Within r2SCAN meta-GGA, Ti_Rh at the unstable stacking fault along the 1/6[11-2] slip path on (111) in Rh (metallic rhodium) [Fm-3m, cubic] (remark: not checked against measurements) is found to have a segregation energy (on the site nearest the fault plane, negative if bound) of 0.019 eV, a segregation energy (on the lowest site near the fault, negative if bound) of -0.137 eV and a change in the fault energy per 1% of sites (estimated for a dilute random solution) of -5.2 mJ/m².
Within rev-vdW-DF2, the reaction cyclo[CH2CH2CH2CHCH]* → cyclo[CH2CH2CHCHCH]* + H* on Si-terminated TiSi(210) (axes b < c < a) is found to have a C-H distance in the transition state (breaking bond) of 1.70 Å, a magnitude of the transition state's imaginary frequency (rigid slab) of 744 cm-1, a net Bader charge on the adsorbate in the transition state of -0.87 e and a zero-point correction to the forward barrier of -0.18 eV.
Within ωB97M-V//ωB97X-D3(BJ), gaseous Mn(MeCp)(CO)2 (name: dicarbonyl(methylcyclopentadienyl)manganese) (remark: a ground state's spin is unsure; spin-contaminated) is found to have a change in the anion's energy on relaxing from the neutral's geometry of -0.27 eV.
Within HSE06 on r2SCAN+rVV10 geometries, substitutional Y on the Hf site with a paired O vacancy at the 180° domain boundary on the (100) plane in polar Pca2₁ Hf$_{0.5}$Zr$_{0.5}$O$_{2}$ (tetragonal distortion pattern reversed, polar layers aligned, cation layers alternating along c, charge state +1, defect pair at (0, 0, 0) and (-0.25, -0.25, 0.25) in the nonpolar parent cell, 3-fold coordinated O site, wall area 51 Å² per pair) (remark: not checked against measurements; uncorrected for its images' field, which can attract the wall) is found to have a size of its energy difference between the two domains of 0.010 eV.
wurtzite GaN doped with 25% Sc on the cation sites ((0001) film, in-plane biaxial strain +2%, a single quasi-random Ga$_{36}$Sc$_{12}$N$_{48}$ configuration) was studied in r2SCAN+rVV10, where its volume per cation site equals 24.50 Å³, its c/a ratio equals 1.529, its mean internal parameter u equals 0.3919 and its mean in-plane stress (positive if tensile) equals 6.3 GPa.
Within harmonic transition-state theory on r2SCAN+rVV10//rev-vdW-DF2, the dissociation of adsorbed CHNH$_{2}$ into adsorbed CNH$_{2}$ and H on Ir(111) (remark: the same calculation in rev-vdW-DF2 missed its lab check on barriers) is found to have a log10 of the forward rate constant in s⁻¹ (200 °C) of 5.1, a log10 of the forward rate constant in s⁻¹ (300 °C) of 6.7, a log10 of the forward rate constant in s⁻¹ (400 °C) of 7.8 and a log10 of the backward rate constant in s⁻¹ (300 °C, per site at unit coverages) of 1.5.
the 6-cation-layer brookite TiO$_{2}$(100) slab in vacuum (indexed to lattice parameters 9.2, 5.4 and 5.1 Å, peroxo groups on both faces, from 1 added O per 28 Å² cell on each) was studied in r2SCAN+rVV10 (remark: not checked against measurements; the k-mesh can miss a band edge), where its electron affinity (from the bulk band edge, mean of both faces) equals 5.38 eV.
the gas-phase dissociative ionization e⁻ + SiBr(NMe2) → SiBr⁺ + NMe2 + 2 e⁻ was studied in ωB97M-V//ωB97X-D3(BJ) (remark: not checked against measurements), where its thermochemical threshold energy at 0 K equals 11.14 eV.